DFT results

NbFeGe [Pnma] / r2SCAN meta-GGA / rigidity modulus 84 GPa / elastic modulus 216 GPa
AlCuTi [Cmcm] / r2SCAN meta-GGA / rigidity modulus 88 GPa / elastic modulus 217 GPa
BiNiZr [F-43m] / r2SCAN meta-GGA / rigidity modulus 44 GPa / elastic modulus 116 GPa
MgCaO2 [R-3m] / r2SCAN meta-GGA / rigidity modulus 90 GPa / elastic modulus 221 GPa
InHgPd2 [Pm-3m] / r2SCAN meta-GGA / rigidity modulus 19 GPa / elastic modulus 54 GPa
ZnNaB2O4F [P21] / r²SCAN+rVV10 / rigidity modulus 26 GPa / elastic modulus 70 GPa
Be6B2O9 [P1] / r2SCAN meta-GGA / rigidity modulus 164 GPa / elastic modulus 394 GPa
CeSiO4 [I41/amd] / DFT (PBE) / rigidity modulus 56.3 GPa / elastic modulus 150 GPa
Hf3TiNi2Si4 [Cm] / r2SCAN meta-GGA / rigidity modulus 91 GPa / elastic modulus 232 GPa
In2Sc4TeO12 [P1] / r2SCAN meta-GGA / rigidity modulus 76 GPa / elastic modulus 200 GPa
Mo5La2N9 [P4/mmm] / r2SCAN meta-GGA / rigidity modulus 128 GPa / elastic modulus 327 GPa
SnTlF3 [Cmcm] / r²SCAN+rVV10 / rigidity modulus 13 GPa / elastic modulus 32 GPa
ordered PbGe0.5Si0.5O3 [R3] / r²SCAN+rVV10 / rigidity modulus 35 GPa / elastic modulus 85 GPa
Fe2ErSi2 [I4/mmm], spin-paired calculation / DFT (PBE) / rigidity modulus 82 GPa / elastic modulus 208 GPa
NiLi6Cl8 [Fm-3m] / r²SCAN+U / rigidity modulus 20.7 GPa / elastic modulus 51 GPa
Rh2EuGe2 [I4/mmm] / r2SCAN meta-GGA / rigidity modulus 66 GPa / elastic modulus 164 GPa